First-principles data

[HSE06//r2SCAN+rVV10] initially bare Si(100), with buckled dimers (p(2×2)), after adsorbing 8.5 Br per nm², removal of one surface atom as SiBr2(g), 1.18 nm² cell (remark: not checked against measurements; a rebuilt layer, which a real surface needn't reach; an upper bound): E_removal (easiest site found, any ligands from the surface) = 0.69 eV